First-principles data

* Hg$_3$Ta$_2$O$_2$F$_8$ in C2/m, no. 12: hybrid DFT (HSE06) calculated E$_{gap}$ 2.96 eV
* Sb$_2$O$_2$(SO$_4$) in C2, no. 5: the Bethe-Salpeter equation (on r2SCAN's bands) E$_b$^BSE (lowest singlet exciton) 0.918 eV, E(first bright exciton) − E(S$_1$) 0.000 meV, E(first non-dark singlet) − E(S$_1$) 0.000 meV, first bright exciton's total oscillator strength 2.52 per nm³, lowest bright exciton oscillator strength for optimally polarised light 7.5 per nm³, ΔE$_{ST}$ 803.7 meV
* intermetallic RaSrHg in I4mm, no. 107: PBEsol with the coupling to phonons linear specific heat coefficient 8.93 mJ/(mol K²)
* Ba$_3$Ni$_4$P$_4$H$_2$ in P4/mmm, no. 123: DFT (r2SCAN) middle plasma frequency divided by the lowest 16.3